Calculated properties

At the level of a mean-field microkinetic model on r²SCAN+rVV10//rev-vdW-DF2 (worse than guessing on published processes), thermal ALD of CuAl2 on Al/Cu-terminated θ-CuAl2(101) from Cu(hfac)2, then AlI3, then H2 (doses: 10 Pa for 2 s then 100 Pa for 10 s then 100 Pa for 10 s, with 5 s purges, hfac: hexafluoroacetylacetonate) (remark: this model missed its lab check; the precursor already loosens a ligand as it lands; the model has no sink for the precursor's carbon, so any that stays limits growth; saturation is unsure, as dense layers rebuild the surface; no growth of CuAl2, with solid C favoured; that may be false, as this functional puts deposition too far uphill) shows a net Al growth per cycle (200 °C) of -0.011 atoms/nm², a net Cu growth per cycle (200 °C) of 0.00 atoms/nm², a net Al growth per cycle (300 °C) of -0.014 atoms/nm² and a net Cu growth per cycle (300 °C) of 0.019 atoms/nm².